Calculated properties

Within r²SCAN, orthorhombic WMo3N4 (#42) is found to have a volume per atom of 10.0 Å3/atom. Within r²SCAN+D3(BJ), tetragonal YOBiS2 (#129) is found to have a heat of formation of -2.01 eV/atom. tetragonal Ga2PSb (#115) was studied in MACE-MPA-0 (machine-learned potential), where its Hill shear modulus equals 32.19 GPa, its Young's modulus (Voigt–Reuss–Hill average) equals 81.98 GPa, its c11 equals 103.5 GPa, its c12 equals 27.23 GPa, its c13 equals 48.16 GPa and its c33 equals 89.24 GPa. MgPb (R-3m) was studied in optB86b-vdW, where its theoretical band gap equals 0.00 eV. Zr5CN4 (I4/m) was studied in r²SCAN, where its crystal density equals 7.091 g/cm^3, its unit cell dimension c equals 4.605 angstrom and its average Zr-site bond length (6 nearest neighbors) equals 2.307 angstrom. Within PET-OMAD-S (machine-learned potential), rhombohedral ZnSiSb2 (#160) is found to have a Hill shear modulus of 19.08 GPa, a Young's modulus (Voigt–Reuss–Hill average) of 51.01 GPa, a c11 of 81.50 GPa, a c12 of 48.79 GPa, a c13 of 30.23 GPa and a c33 of 88.15 GPa. monoclinic EuScMn4P4 (#10) (+0.8% uniaxial deformation along [010]) was studied in SevenNet-0 (machine-learned potential), where its strain energy equals 0.336 meV/atom and its uniaxial stress (tension positive) equals 0.844 GPa. tetragonal NiCu3Al4 (#123) (+1.5% biaxial strain in (110), no Poisson relaxation) was studied in GGA-PBEsol, where its theoretical band gap equals 0.00 eV. trigonal In5Ga3Se6S2 (#156) was studied in PET-MAD-S 1.6+D3(BJ) (machine-learned potential), where its c44 equals 9.44 GPa and its VRH Poisson's ratio equals 0.268. rhombohedral NaAuC2N2 (#148) ((0001) biaxial strain, ε = -1%) was studied in r²SCAN, where its theoretical band gap equals 1.63 eV. Within PBE+D3, zinc-blende gallium antimonide is found to have a B0 of 48 GPa. Experiment gives GaSb (F-43m) a bulk modulus of 56.5 GPa. rhombohedral Cr2S3 (dichromium trisulfide) (#148) (+2.4% uniaxial deformation along [0001]) was studied in LDA, where its net spin moment equals 0.00 Bohr magnetons per atom. Within r²SCAN, Zr3N2O3 (Cmc21) (-0.75% biaxial strain in the (001) plane) is found to have an a-axis length of 3.937 angstrom, a b lattice parameter of 10.67 angstrom, a unit cell dimension c of 10.86 angstrom, a crystal density of 5.091 g/cm^3, an average nearest-neighbor distance of 2.068 angstrom and a smallest first-neighbour distance of nitrogen of 2.038 angstrom. Within PW91, tetragonal Ruddlesden-Popper Sr3Hf2O7 is found to have a theoretical smallest direct gap of 3.853 eV. Within RPBE, CaPbZr2O6 (Amm2) (at 8 GPa) is found to have a harmonic mean of the directional hole effective masses of 0.544 m0. Within RPBE, WZ gallium(III) arsenide ((0001) biaxial strain, ε = +0.75%) is found to have a minimum optical phonon frequency ω_min at the Γ point (imaginary modes negative) of 54.11 cm^-1.